DFT results

compound & symmetry & system & functional & ¹³C isotropic hyperfine parameter a_iso [MHz] & anisotropic ¹³C HFC A_aniso (A∥ = A_iso + 2A_aniso) [MHz] & N↑ − N↓ in the atom's Voronoi cell [electrons] \\
\hline
4H-silicon carbide & P63mc & B at the C position neighboring Be at the Si position, 4H polytype, charge -2, spin 1/2, on the hexagonal site of Si and the quasi-cubic site of C, about Cs symmetry, nucleus: C with 3 Si at 1.84 Å and 1 Be at 1.85 Å, 3.13 Å from the atom with the most spin & PBEsol on HSE06 geometries & 8.49 & 3.01 & 0.029 \\